Simulation summary

formula & space group & case & functional & remark & result \\
\hline
amorphous In-Zn-O with In:Zn = 1:3 & - & In atom (bonded to 5 O; 3.13 Å from the defect) at an O vacancy holding one H (charge -1; as H on metal; the missing O was bonded to 1 In and 3 Zn; nearest metals Zn at 1.9 Å, Zn at 2.0 Å, Zn at 2.1 Å, In at 2.2 Å and Zn at 3.1 Å) & DFT-r2SCAN & such values missed their lab check, which had only other elements; a learned potential made the glass; it may ionize in a larger cell; metals trap two of the electrons, and in HSE06 such forms are almost never as stable as charge +1 & indium-115 quadrupolar coupling C_Q 248 MHz; asymmetry parameter η of the electric field gradient tensor 0.84 \\
zirconium carbide ZrC & Fm$\bar{3}$m, #225 & Au diffusing by the vacancy mechanism, substitutional on the C site, paired with V_C & RPBE on r²SCAN geometries & the same calculation in r2SCAN missed its lab check & activation energy for diffusion with a frozen-in vacancy concentration 3.11 eV \\
bilayer of α-In2Se3-type Ga2S3 (fourfold side down) sliding from AbBcA BcCaB to AbBcA CaAbC stacking & - & site order: bottom to top, uppercase = anion & optB86b-vdW & not checked against measurements & peak interlayer shear stress (out of AbBcA BcCaB stacking) 361 MPa \\
splitting of Ti(CH$_{3}$)Cl$_{3}$* into TiCl$_{3}$* and CH$_{3}$* on the aluminum-terminated (110) face of Al$_{3}$Ti already carrying 17.1 adsorbed hydrogen atoms per square nanometer & - & surface cell area 1.4 nm² & harmonic transition-state theory on rev-vdW-DF2 & this method missed its lab check on clean surfaces' barriers; the saddle has no imaginary mode on a rigid slab; the layer rearranges into a higher form than its reference, and a lower one may exist; the search may have missed a lower arrangement of the layer; may be too fast, as any rise to the separated fragments isn't counted & log10 of the forward rate constant in s⁻¹ at 200 °C 10.0; log10 of the forward rate constant in s⁻¹ at 300 °C 10.4; log10 of the forward rate constant in s⁻¹ at 400 °C 10.6 \\
β-Si$_{3}$N$_{4}$(0001) surface with 6.0 NH$_{2}$/nm² and 6.0 NH/nm² & - & reaction N-H* + Al(NMe2)3 → N-Al(NMe2)2* + HNMe2 (first ligand exchange), 1.50 nm² supercell & transition-state theory on r²SCAN+rVV10 & this method missed its lab check on barriers; the products lie above the transition state & lg(k/s⁻¹) for passage over the barrier from the adsorbed state at 100 °C 5.6; lg(k/s⁻¹) for passage over the barrier from the adsorbed state at 200 °C 7.0; lg(k/s⁻¹) for passage over the barrier from the adsorbed state at 300 °C 7.9; lg(k/s⁻¹) for passage over the barrier from the adsorbed state at 400 °C 8.6 \\
CH$_{3}$CH(CH$_{2}$)OH(ads) → CH$_{3}$C(CH$_{2}$)OH(ads) + H(ads) on the W(110) surface & - & - & rev-vdW-DF2 & - & r(C···H) of the scissile bond in the transition structure 1.41 Å; imaginary frequency of the transition state (magnitude, rigid slab) 759 cm-1; net Bader charge on the adsorbate in the activated complex -0.70 e; ΔZPE‡ (forward) -0.17 eV \\
fluorinated monoclinic HfO2(-111), with 18.3 F per nm², after adding 6.1 HF per nm² & - & one impact of a neutral 50 eV Ar atom, perpendicular impact, aimed 1.12 Å laterally from a H atom 2.2 Å beneath the top and 0.58 Å from an O atom 2.9 Å beneath the top, 0 K slab, at the instant of greatest force on the projectile & r²SCAN molecular dynamics & one trajectory, not a mean & force acting on the projectile 36.1 eV/Å; projectile–Hf nearest-neighbor distance 1.75 Å; depth of the projectile relative to the highest host atom (positive below, negative above) 2.49 Å \\
AlH(CH$_{3}$)$_{2}$* → Al(CH$_{3}$)$_{2}$* + H* on Al/Ni-terminated NiAl(110) with 2.4 Cp/nm² preadsorbed & - & surface cell area 1.64 nm² & optB88-vdW//rev-vdW-DF2 & this method puts whole depositions too far uphill; the layer rearranges into a higher form than its reference, and a lower one may exist; the search may have missed a lower arrangement of the layer & ΔE$_{rxn}$ (species adsorbed separately) 0.00 eV \\
α-cristobalite SiO$_{2}$(101) slab bearing 4.9 single silanols (≡Si-OH) per square nanometer of surface & - & loss peak (mostly the O-H stretch of OH bonded to Hf; the higher in wavenumber of 2 such) in the infrared difference spectrum (after less before, reacting groups only, field normal to the surface, 20 cm-1 line width) of the step Hf-O-H* + SiH(NMe2)3 → Hf-O-SiH(NMe2)2* + HNMe2 (earlier: HfCl4 binds at O-H and loses Cl as HCl, then H2O replaces the grafted group's Cl with OH, releasing HCl (three times)), cell area 1.6 nm² & r²SCAN+rVV10 & such values missed their lab check in r2SCAN+rVV10; the product may have lower forms & harmonic wavenumber 3928 cm-1 \\
CH$_{3}$NH(ads) → CH$_{3}$N(ads) + H(ads) on the Pt(111) surface & - & - & rev-vdW-DF2 & not checked against measurements & ΔE$_{rxn}$ (species adsorbed separately) -0.30 eV \\
Si on N's site with added H near the interface of Si3N4 on the polar faces of GaN & - & 3.9 Å into the GaN from interface 1, the Ga face, (0001), of GaN against Si3N4 & DFT-r2SCAN & one site in one model; includes a wider rearrangement of the stack; its depth differs with its charge; not checked against measurements & binding energy of H relative to a free H atom (positive if bound), charge state +3 before and after binding 1.54 eV; binding energy of H relative to a free H atom (positive if bound), charge state +2 before and after binding 2.09 eV; binding energy of H relative to a free H atom (positive if bound), charge state +1 before and after binding 2.41 eV; binding energy of H relative to a free H atom (positive if bound), charge state 0 before and after binding 2.31 eV; binding energy (BE) relative to gas-phase atomic H (E$_{F}$ − E$_{VBM}$ = 0 in GaN, positive means bound) 2.35 eV; H binding energy relative to the gas-phase atom (positive when bound, E$_{F}$ midway between the VBM and CBM of GaN) 1.60 eV \\
Al & Fm-3m & solute Si on the (111) surface, unreconstructed, with the B step (close-packed, with a triangular microfacet), on the vicinal (332) surface with terraces 13.1 Å wide, one Si per 8.5 Å of step, with Si in place of a top-layer Al atom at the step's foot & DFT-PBEsol & - & height relative to the unrelaxed step edge -2.33 Å; lateral distance from the unrelaxed step edge (positive towards the lower terrace) 0.89 Å; d$_{min}$(Si-Al) 2.76 Å \\
adsorbed Ti monomer at a type-B step (triangular microfacet) on Pd(111) & - & - & transition-state theory on r²SCAN+rVV10 with PBEsol's prefactor & this method missed its lab check on barriers; the adatom is metastable, as it's lower once it enters or rearranges the surface; the slab's magnetism may be an artefact; only a scale, as the barrier is under 3 kT & on-terrace surface-diffusion hopping rate per path at 250 °C 4e+11 s⁻¹; on-terrace surface-diffusion hopping rate per path at 400 °C 6.7e+11 s⁻¹ \\
clean surface of amorphous Al$_{2}$O$_{3}$ & - & ligand transfer O* + MoF6 → O-MoF5* + F*, which hands F to a top Al atom (originally bonded to 3 O), 1.11 nm² surface cell & HSE06-D3(BJ)//r²SCAN+rVV10 & not checked against measurements; a halogen has also taken the site of a surface O; one patch of a glass that a learned potential made & product energy relative to the isolated reactants, at the most favourable site found -2.78 eV \\
gaseous Cr(CO)4(PF3) & - & name: tetracarbonyl(trifluorophosphine)chromium & ωB97M-V without VV10//ωB97X-D3(BJ) & - & net dipole moment 2.31 D \\
indium gallium zinc oxide InGaZnO$_{4}$ & P2/m, #10 & O–Sn complex (O$_\text{i}$–Sn$_\text{In}$), cations ordered, In site, first shell of 6 O with mean distance 2.19 Å, m$_{tot}$ = 1 μB at q = 0 and 0 μB at q = -1 & DD-r²SCAN & one charge is never the lowest (negative U); it has rearranged away from the named sites; the pair isn't bound at some charges; such values missed their lab check & vertical photoionisation energy for electron release from charge state -1 2.41 eV; E$_{em}$^vert (h⁺ capture, initial q = -1) 1.68 eV \\
aluminum nitride AlN & - & Sr substituting for Al (Sr$_\text{Al}$), charge 0, spin 1/2, about Cs symmetry, nucleus: Al with 4 N at 1.87 to 1.90 Å, 3.19 Å from the atom with the most spin & DFT-HSE06 & - & ²⁷Al C$_{Q}$ 2.17 MHz; η$_{Q}$ 0.71; Voronoi atomic spin population ρ -0.001 electrons \\
amorphous In-Ga-O with In:Ga = 1:1 & - & In atom (bonded to 6 O; to 5 O without the defect; 2.64 Å from the defect) at interstitial H (charge -1; as a hydroxyl; nearest metals Ga at 2.6 Å, In at 2.6 Å, In at 2.6 Å, Ga at 3.1 Å and In at 3.2 Å) & LAK on r²SCAN geometries & such values missed their lab check, which had only other elements; a learned potential made the glass; it may ionize in a larger cell; metals trap two of the electrons, and in HSE06 such forms are almost never as stable as charge +1; includes a lasting rearrangement of the glass & indium-115 quadrupolar coupling C_Q 120 MHz \\
the first transition state in the aqueous cleavage of the W-O bond of WO2(OH)-OWO2OH (a cluster model of WO3) by HF & - & 6 further explicit waters, etchant at 1 mol/L, a path on which the metal first binds the new group; at this point: W-F forms and H transfer & ωB97M-V/SMD//B3LYP-D4 & - & Wiberg bond order (WBO) of the tungsten–oxygen bond to the leaving group 0.84; IAO net charge q(W) of the central atom 2.08 e; net atomic charge of the leaving O from IAO population analysis -0.82 e; Wiberg index for the partially formed W-F bond 0.05 \\
4H-SiC & P63mc & Be on Si's site next to F on C's site, 4H polytype, charge -1, on the C site with 4 Si at 1.89 Å and the Si site with 4 C at 1.89 to 1.90 Å, atom: Be with 3 C at 1.81 to 1.86 Å and 1 F at 1.93 Å, part of the defect & r²SCAN ΔSCF & such values missed their lab check, which had only other elements & Be 1s core-level shift with respect to Be_Si in the -2 charge state 1.32 eV \\
monoclinic Ga$_{2}$O$_{3}$ & - & vacancy–C complex (v$_\text{O}$–C$_\text{O}$), charge -1, spin 1/2, on the O site with 3 Ga at a mean 1.91 Å and the O site with 4 Ga at a mean 2.01 Å, about Cs symmetry, nucleus: Ga with 3 O at 1.86 to 1.89 Å, with the most spin & DD-PBE0 on HSE06 geometries & this charge is never the stable one & nuclear quadrupole coupling constant (NQCC) of gallium-69 -7.84 MHz; Voronoi atomic spin population ρ 0.533 electrons \\
reaction NH$_{3}$(a) + Br(a) → NH$_{2}$(a) + HBr(a) on Sc/Si-terminated (010) ScSi (axis setting c < a < b) & - & - & rev-vdW-DF2 & not checked against measurements & ΔE$_{rxn}$ (species adsorbed separately) 1.84 eV \\
Ge(111), with one H on each top Ge atom & - & etch step (*Ge)Ge(OH)3 + H2O(g) → *GeH + Ge(OH)4(g) (H2O breaking the last Ge-Ge back bond; once the site has reacted with 2 H2O), 1.25 nm² cell & RPBE//r²SCAN+rVV10 & not checked against measurements & adsorption energy of the pre-reaction complex (negative if exothermic) -0.19 eV \\
rutile TiO2 & P42/mnm & Au on Ti's site, net spin 0 μB at charge -1 and 1 μB at charge -2 & DD-r²SCAN & depends on the cell's size; a lower state was found; such barriers missed their lab check, and real ones can be far lower & Marcus-theory energy barrier to electron capture, initial charge -1 0.01 eV \\
CuAl2 & I4/mcm & dissolved Os, rich limits set by the pure elements or spontaneous vacancies, ignoring other compounds & PBEsol on r²SCAN geometries & the same calculation in r2SCAN missed its lab check & activation energy for Al-vacancy-mediated diffusion at equilibrium under Cu-rich conditions, referenced to the most stable site 3.00 eV; equilibrium activation energy Q for diffusion via Al vacancies in the Al-rich limit, measured from its lowest-energy site 4.04 eV \\
short-circuited CoSi$_{2}$(001)/Hf$_{0.5}$Zr$_{0.5}$O$_{2}$(001)/CoSi$_{2}$(001) capacitor with a ferroelectric Pca2_1 film and Si-terminated electrodes & - & 8 cation planes thick, ordered alloy, fluorite-type CoSi2 strained to fit the film, abrupt single-domain model, polarization counted from cubic fluorite, with 1/2 O added for each outermost cation at its top interface, polarized toward the top interface & PBEsol on r²SCAN+rVV10 geometries & not checked against measurements; the electrode is strained by up to 5.1% & change in electron barrier height at the top interface relative to the stoichiometric interface -0.40 eV \\
(111) surface of iridium with 25% of its fcc hollows occupied by oxygen in a 2×2 superstructure & - & C atom (bonded to 2 H, N and C; one of 2 alike) of intact adsorbed HNEt2, adsorbate coverage of 0.98 per nm² & PBEsol ΔSCF on r²SCAN+rVV10 geometries & its lab check passed, but had no case like this & E$_{B}$(C 1s) (E$_{F}$ = 0, calibrated to one experimental line) 285.05 eV \\
SiH$_{2}$SiH$_{2}$ adsorbed on the Si-terminated Mo$_{3}$Si(110) surface pre-covered by 4.4 Cl nm⁻² & - & surface cell area 1.35 nm² & rev-vdW-DF2 & - & shortest Si–Mo bond length between adsorbate and surface 2.48 Å; shortest Si(adsorbate)–Si(surface) bond length 2.52 Å; shortest H–Mo bond length between adsorbate and surface 1.77 Å; longest Si-H bond length in the adsorbate 1.84 Å; Si–Si bond distance in the adsorbate 2.52 Å \\
the gas-phase dissociative electron attachment e⁻ + WO2Et2 → W(O)Et2⁻ (rearranged) + O & - & - & CCSD(T)//ωB97X-D3(BJ) & not checked against measurements & 0 K thermochemical threshold energy 5.40 eV \\
Be-substituted BP (F-43m, 1.56% Be occupancy on the B site, 6.7×10²⁰ cm⁻³) & - & periodic doping, neutral charge state, lattice vectors held at pristine r2SCAN values, -43m symmetry at the dopant & DFT-r2SCAN & not checked against measurements & average Be nearest-neighbor distance 2.038 Å; Be off-center displacement 0.00 Å; mean nearest-neighbour distance at the substitution site in the pristine host 1.964 Å \\
zircon (ZrSiO$_{4}$) & - & Y substituting for Zr (Y$_\text{Zr}$), total spin moment of 2 μB in the +1 charge state and 1 μB in the 0 charge state & HISS & from an extrapolated curve; such values missed their lab check & E$_{rel}$ (q = +1, from the q = 0 geometry) 1.22 eV; S$_{HR}$ in charge state +1, from the geometry of charge state 0 28 \\
reaction ZrF$_{4}$(OH$_{2}$)(g) + e⁻ → ZrF$_{3}$(OH$_{2}$)⁺(g) + F(g) + 2e⁻ & - & - & CCSD(T)//ωB97X-D3(BJ) & not checked against measurements & 0 K thermochemical threshold energy 13.05 eV \\